Simulation summary

Formula & Symmetry & Case & Functional & E$_m$ (H_i, 3D, MLIP) [eV] \\
\hline
alpha-quartz-type FeO$_4$P & - & ion: H, by: interstitial, directions: 3 & a learned potential (on structures that it relaxed and DFT didn't) & 0.29 \\
rock-salt CaO & Fm$\bar{3}$m & ion: H, by: interstitial, directions: 3 & a learned potential (on structures that it relaxed and DFT didn't) & 0.78 \\
LaO$_3$V & Pnma & ion: H, by: interstitial, directions: 3 & a learned potential (on structures that it relaxed and DFT didn't) & 0.49 \\
GeO$_3$Sr & Pm$\bar{3}$m & ion: H, by: interstitial, directions: 3 & a learned potential (on structures that it relaxed and DFT didn't) & 0.36 \\